DFT results

1. Sc2PtCdZn2 (Amm2): PBE+rVV10L (remark: doubtful: it includes the strain energy of another functional's geometry) formation energy per atom -0.51 eV atom⁻¹